Q: What does HSE06 give for cadmium at the tin position (Cd_Sn) in rutile O2Sn (charge -1, spin 1/2, about C2h symmetry, nucleus: Sn with 6 O at 1.98 to 2.08 Å, 3.89 Å from the atom with the most spin, mean of 2 alike) (remark: the isotropic part lacks core polarization)?
A: The principal ¹¹⁹Sn hyperfine coupling constant of smallest magnitude is 32.2 MHz, the ¹¹⁹Sn HFC tensor principal value (second largest in magnitude) is 32.9 MHz and the largest-magnitude principal value of the ¹¹⁹Sn hyperfine tensor is 33.4 MHz.

Task: estimate the HSE06 result for a nitrogen–tin defect pair (N_i–Sn_Hf) in m-HfO2 (charge +2, spin 1/2, about C1 symmetry, nucleus: Sn with 6 O at 2.03 to 2.29 Å, part of the defect, 3.3 Å from the atom with the most spin) (remark: the isotropic part lacks core polarization).
Answer: principal ¹¹⁹Sn hyperfine coupling constant of smallest magnitude -33.7 MHz, ¹¹⁹Sn HFC tensor principal value (second largest in magnitude) -34.8 MHz and largest-magnitude principal value of the ¹¹⁹Sn hyperfine tensor -48.9 MHz